Crystal	System	Functional	Remark	Intensity-weighted mean harmonic frequency [cm-1]
hydroxylated (101) face of α-cristobalite SiO2 with 4.9 OH nm⁻² present as single silanols	band of the C-H stretch of CH bonded to two C and Hf (5 modes per cell) at the reacting site before the step O-Hf(C5H5)(OH)2* + H2O → O-Hf(OH)3* + CpH (earlier: HfCp(NMe2)3 binds at O-H and loses NMe2 as HNMe2, then H2O replaces the grafted group's NMe2 with OH, releasing HNMe2 (twice)), cell area 1.6 nm²	PBEsol	such values missed their lab check in r2SCAN+rVV10	3147